- HfF4(100) plus one HfF4 unit, reaction Hf(OCH3)* + F* + Si(CH3)3(OCH3)(g) → Hf(OCH3)2* + SiF(CH3)3(g) at the added Hf atom (originally bonded to 6 F), cell area 1.52 nm²: rev-vdW-DF2//r2SCAN+rVV10 (remark: not checked against measurements) reaction energy of the ligand's uptake -0.44 eV
- fluorine-terminated m-HfO2(-111) with a F surface density of 18.3 nm⁻², reaction Hf(CH3COO)2* + F* + CH3COOH(g) → Hf(CH3COO)3* + HF(g) at a top Hf atom (originally bonded to 6 F; already out on the surface, 6.3 Å from its lattice site), with surface reconstruction, 1.31 nm² surface cell: r2SCAN+rVV10 (remark: not checked against measurements; includes a rearrangement of the surface; the last uptake includes an O atom's return to its site; the surface has many rebuilt forms, and lower ones may exist; the surface is metastable, as it has a lower form) reaction energy of the ligand's uptake -0.26 eV
- α-AlF3(01-12) decorated with a single added AlF3 unit, reaction Al(CH3COO)* + F* + CH3COOH(g) → Al(CH3COO)2* + HF(g) at the added Al atom (originally bonded to 5 F), cell area 1.92 nm²: RPBE//r2SCAN+rVV10 (remark: not checked against measurements; a state may be metastable) reaction energy of the ligand's uptake -0.28 eV